Calculated properties

Within DD-r2SCAN, hydrogen at an interstitial site in low quartz (silica) (net spin 0 μB at charge +1 and 1 μB at charge 0) (remark: one charge is never the lowest (negative U); such values missed their lab check) is found to have a reorganization energy in charge state +1, from the optimized geometry of charge state 0 of 5.86 eV.
An O atom (bonded to 2 In and 1 Zn; 3.75 Å from the defect) at interstitial H (charge +1; as a hydroxyl; nearest metals Ga at 2.3 Å, Zn at 2.5 Å, Zn at 2.6 Å, Ga at 2.6 Å and Zn at 2.8 Å) in a-InGaZnO4 model prepared by cooling at 270 K/ps was studied in HSE06 on r2SCAN geometries (remark: such values missed their lab check; a learned potential made the glass; includes a lasting rearrangement of the glass), where its ¹⁷O NMR quadrupolar coupling parameter C_Q equals 6.12 MHz.
Within DFT (PBEsol), the hcp Ru (10-12)[1-210] symmetrical tilt grain boundary containing Al (1.46 solute atoms per nm²) (remark: the same calculation in r2SCAN missed its lab check) is found to have a minimum segregation energy over all sites, relative to the most stable bulk Ru site (negative if bound) of -0.61 eV.
An F atom (in CHF; bonded to C) of reacted CF2 (split into CHF (with H from the slab, on O) and F (on Hf)) on hydroxylated (-111) surface of monoclinic HfO2 with 2.3 terminal and 2.3 bridging OH groups per nm² (coverage 0.76 per nm²) was studied in r2SCAN ΔSCF on r2SCAN+rVV10 geometries (remark: not checked against measurements; other products may be lower), where its initial-state F 1s chemical shift referenced to C-bonded F in the free CF2 molecule equals -0.08 eV.